{"formula": "Zn4As2IBr", "sg": "I-4", "case": "+0.8% biaxial strain in the (100) plane", "xc": "r²SCAN", "c-axis lattice parameter [Å]": 11.99, "ρ_calc [g/cm^3]": 4.879, "average distance from each atom to its closest neighbor [Å]": 2.481, "shortest I nearest-neighbour distance [Å]": 2.848, "longest I–X distance (X = first-shell neighbor) [Å]": 2.853, "strain component in the direction normal to (100) [%]": -0.996}
{"formula": "InMoO₄F", "sg": "C2/m", "case": "under uniaxial strain of -1.5% in the [001] direction", "xc": "r²SCAN", "remark": "doubtful: two programs disagree under PBEsol", "c-axis lattice parameter [Å]": 8.217}
{"formula": "Cs₂KZrOH₅", "sg": "I4mm", "case": "under uniaxial strain of +0.5% in the [100] direction", "xc": "r²SCAN", "c-axis lattice parameter [Å]": 9.549, "ρ_calc [g/cm^3]": 3.338, "average distance from each atom to its closest neighbor [Å]": 2.317, "shortest Cs nearest-neighbour distance [Å]": 3.238, "longest Cs–X distance (X = first-shell neighbor) [Å]": 3.472, "average transverse strain [%]": -0.117}
{"formula": "Nb₂VAu₉", "sg": "P3̄m1", "xc": "r²SCAN", "remark": "doubtful: two programs disagree under PBEsol", "c-axis lattice parameter [Å]": 7.179}